Calculations on a nitrogen substitutional on oxygen (site 2 of 3) in Sr2HfPbO6 in P2_1/c (1 in 24) with r²SCAN yield a total magnetization of the cell of 1 μB and a largest single-site spin moment (m_max) of 0.744 μB. With r²SCAN+rVV10, we obtain for a neutral bromine vacancy (next to 2 K, 3 Rb and 1 Tl) in Rb2KTlBr4 in P2/m (32-atom cell) a total magnetization of the cell of 1 μB and a largest single-site spin moment (m_max) of 0.200 μB. With MS0, we obtain for a titanium substitutional on scandium in KNa2ScBr6 in R3 (1 in 4) a total magnetization of the cell of 0.998 μB and a largest single-site spin moment (m_max) of 0.933 μB. Calculations on a cobalt substitutional on ruthenium in RuGa2 in Fddd (1 in 16) with r²SCAN+rVV10 yield a total magnetization of the cell of 1 μB and a largest single-site spin moment (m_max) of 0.900 μB. Calculations on a tellurium substitutional on iodine (site 2 of 5) in Y6NiI10 in P-1 (10% Te) with GGA-PBEsol yield a total magnetization of the cell of 1 μB and a largest single-site spin moment (m_max) of 0.071 μB. Calculations on Sc substituting for Mg in MgNbOsGa in F-43m (1 in 8) with HSE06 (remark: doubtful) yield a total magnetization of the cell of 0.250 μB and a largest single-site spin moment (m_max) of 0.037 μB. Calculations on a beryllium substitutional on indium in thortveitite-type In2Ge2O7 (1 in 6) with r²SCAN yield a total magnetization of the cell of 1 μB and a largest single-site spin moment (m_max) of 0.152 μB. With r²SCAN, we obtain for Ga substituting for Sn in TlSnCl3 in R3c (1 in 6) (remark: doubtful: the moment doesn't fit the electron count, so bands are partly filled on this k-mesh) a total magnetization of the cell of 0.778 μB and a largest single-site spin moment (m_max) of 0.287 μB.